gas-phase dissociation AuMe3(PMe3)⁺ → AuMe2(PMe3) + CH3⁺; ωB97M-V//ωB97X-D3(BJ) (remark: not checked against measurements); dissociation energy D_0 4.69 eV